Calculated properties

- the gas-phase abstraction Al(C2H5)3 + O → Al(CH3CH)(C2H5)2 + OH: r2SCAN-D4//ωB97X-D3(BJ) (remark: the same calculation in ωB97M-V missed its lab check on activation energies; the saddle lies below the separated products) enthalpic barrier at 298 K from infinitely separated reactants along the triplet reaction path -203.5 kJ mol⁻¹
- insertion Sn(CH3)4(g) + SiCl2(g) → Sn(SiCl2CH3)(CH3)3(g): r2SCAN-D4//ωB97X-D3(BJ) (remark: the same calculation in ωB97M-V missed its lab check on activation energies) H(TS) − H(separated reactants) at 298 K on the singlet (S = 0) surface 27.9 kJ mol⁻¹
- the gas-phase silylation Al(CH3)2Cl + Si2Cl6 → Al(SiCl3)(CH3)2 + SiCl4: r2SCAN-D4//ωB97X-D3(BJ) (remark: not checked against measurements) H(TS) − H(separated reactants) at 298 K on the singlet (S = 0) surface 139.3 kJ mol⁻¹
- gas-phase abstraction Ru(acac)3 + H → Ru(CH3C(O)CHC(CH2)O)(acac)2 + H2, acac: acetylacetonate: PW6B95-D3(BJ)//ωB97X-D3(BJ) (remark: the same calculation in ωB97M-V missed its lab check on activation energies) enthalpic barrier at 298 K from infinitely separated reactants along the triplet reaction path 17.1 kJ mol⁻¹
- gas-phase oxidative addition Mo(EtCp)2 + CH3OH → MoH(CH3O)(EtCp)2: PW6B95-D3(BJ)//ωB97X-D3(BJ) (remark: the same calculation in ωB97M-V missed its lab check on activation energies) enthalpic barrier at 298 K from infinitely separated reactants along the triplet reaction path 120.0 kJ mol⁻¹
- gas-phase reaction Si(CH3)4 + HI → SiI(CH3)3 + CH4: PW6B95-D3(BJ)//ωB97X-D3(BJ) (remark: the same calculation in ωB97M-V missed its lab check on activation energies) H(TS) − H(separated reactants) at 298 K on the singlet (S = 0) surface 128.3 kJ mol⁻¹
- the gas-phase insertion SiF4 + SiHCl → SiHClFSiF3: ωB97M-V//ωB97X-D3(BJ) (remark: this method missed its lab check on activation energies) H(TS) − H(separated reactants) at 298 K on the singlet (S = 0) surface 34.8 kJ mol⁻¹
- gas-phase oxidative addition CuCp + CH3OH → CuH(CH3O)Cp: PBE0-D3(BJ)//ωB97X-D3(BJ) (remark: the same calculation in ωB97M-V missed its lab check on activation energies) H(TS) − H(separated reactants) at 298 K on the singlet (S = 0) surface 71.5 kJ mol⁻¹
- gas-phase reaction TaBr4F + HF → TaBr3F2 + HBr: CCSD(T)//ωB97X-D3(BJ) (remark: the same calculation in ωB97M-V missed its lab check on activation energies; its basis overbinds saddles with such heavy atoms, so the barrier is probably too low) H(TS) − H(separated reactants) at 298 K on the singlet (S = 0) surface -2.7 kJ mol⁻¹
- the gas-phase protolysis AlH(CH3)2 + HBr → AlH(CH3)Br + CH4: PBE0-D3(BJ)//ωB97X-D3(BJ) (remark: the same calculation in ωB97M-V missed its lab check on activation energies) H(TS) − H(separated reactants) at 298 K on the singlet (S = 0) surface -15.7 kJ mol⁻¹
- the gas-phase insertion NbH3Cp2 + SiF2 → NbH2(SiHF2)Cp2: r2SCAN-D4//ωB97X-D3(BJ) (remark: the same calculation in ωB97M-V missed its lab check on activation energies) H(TS) − H(separated reactants) at 298 K on the singlet (S = 0) surface -28.6 kJ mol⁻¹
- the gas-phase ligand exchange SnH(CH3)3 + BH3 → SnH2(CH3)2 + BH2CH3: CCSD(T)//ωB97X-D3(BJ) (remark: not checked against measurements; its basis overbinds saddles with such heavy atoms, so the barrier is probably too low) H(TS) − H(separated reactants) at 298 K on the singlet (S = 0) surface 26.3 kJ mol⁻¹
- gas-phase reaction SiH(CH3)3 + HBr → SiBr(CH3)3 + H2: r2SCAN-D4//ωB97X-D3(BJ) (remark: the same calculation in ωB97M-V missed its lab check on activation energies) H(TS) − H(separated reactants) at 298 K on the singlet (S = 0) surface 99.7 kJ mol⁻¹
- the gas-phase protolysis Sn(CH3)3F + HF → Sn(CH3)2F2 + CH4: PW6B95-D3(BJ)//ωB97X-D3(BJ) (remark: the same calculation in ωB97M-V missed its lab check on activation energies) H(TS) − H(separated reactants) at 298 K on the singlet (S = 0) surface 68.6 kJ mol⁻¹
- gas-phase reaction WH(O)Cl3 + H2 → WH2(O)Cl2 + HCl: CCSD(T)//ωB97X-D3(BJ) (ωB97X-V for some structures) (remark: the same calculation in ωB97M-V missed its lab check on activation energies; its basis overbinds saddles with such heavy atoms, so the barrier is probably too low) H(TS) − H(separated reactants) at 298 K on the singlet (S = 0) surface 110.2 kJ mol⁻¹
- gas-phase silylation MoH2(EtCp)2 + SiH4 → MoH2(EtCp)(SiH3) + EtCpH, EtCpH: 1-ethylcyclopentadiene: PW6B95-D3(BJ)//ωB97X-D3(BJ) (remark: not checked against measurements; the saddle lies below the separated products; part of the path wasn't followed, so the barrier may be higher) H(TS) − H(separated reactants) at 298 K on the singlet (S = 0) surface 170.1 kJ mol⁻¹
- the gas-phase protolysis Hf(CH3O)4 + HI → Hf(CH3O)3I + CH3OH: r2SCAN-D4//ωB97X-D3(BJ) (remark: the same calculation in ωB97M-V missed its lab check on activation energies) H(TS) − H(separated reactants) at 298 K on the singlet (S = 0) surface -21.0 kJ mol⁻¹
- gas-phase ligand exchange Pt(CH3)2(1,5-cyclooctadiene) + SiCl4 → Pt(CH3)(1,5-cyclooctadiene)Cl + SiCl3CH3, cod: 1,5-cyclooctadiene: r2SCAN-D4//ωB97X-D3(BJ) (remark: not checked against measurements; part of the path wasn't followed, so the barrier may be higher) H(TS) − H(separated reactants) at 298 K on the singlet (S = 0) surface 126.4 kJ mol⁻¹
- gas-phase reaction SiCl3NH2 + NH3 → SiCl2(NH2)2 + HCl: PBE0-D3(BJ)//ωB97X-D3(BJ) (remark: the same calculation in ωB97M-V missed its lab check on activation energies) H(TS) − H(separated reactants) at 298 K on the singlet (S = 0) surface 24.1 kJ mol⁻¹
- gas-phase ligand exchange Ti(CH3)2Cp2 + Si2H6 → TiH(CH3)Cp2 + CH3SiH2SiH3: r2SCAN-D4//ωB97X-D3(BJ) (remark: not checked against measurements) H(TS) − H(separated reactants) at 298 K on the singlet (S = 0) surface 110.9 kJ mol⁻¹
- gas-phase protolysis Ir(acac)3 + CH3OH → Ir(CH3O)(acac)2 + Hacac, Hacac: acetylacetone (enol), acac: acetylacetonate: r2SCAN-D4//ωB97X-D3(BJ) (remark: the same calculation in ωB97M-V missed its lab check on activation energies; the saddle lies below the separated products) H(TS) − H(separated reactants) at 298 K on the singlet (S = 0) surface 83.8 kJ mol⁻¹
- the gas-phase ligand exchange SiF3CH2CH3 + Zn(C2H5)2 → SiF2(CH2CH3)2 + Zn(C2H5)F: ωB97M-V//ωB97X-D3(BJ) (remark: not checked against measurements) H(TS) − H(separated reactants) at 298 K on the singlet (S = 0) surface 97.4 kJ mol⁻¹
- gas-phase ligand exchange MoOCl4 + Al(N(CH3)2)3 → MoO(N(CH3)2)Cl3 + Al(N(CH3)2)2Cl: r2SCAN-D4//ωB97X-D3(BJ) (ωB97X-V for some structures) (remark: not checked against measurements) H(TS) − H(separated reactants) at 298 K on the singlet (S = 0) surface -99.2 kJ mol⁻¹
- gas-phase reaction Zr(NH2)Cl3 + NH3 → Zr(NH2)2Cl2 + HCl: CCSD(T)//ωB97X-D3(BJ) (remark: the same calculation in ωB97M-V missed its lab check on activation energies; the saddle lies below the separated products; a lower saddle may exist; its basis overbinds saddles with such heavy atoms, so the barrier is probably too low) H(TS) − H(separated reactants) at 298 K on the singlet (S = 0) surface 76.9 kJ mol⁻¹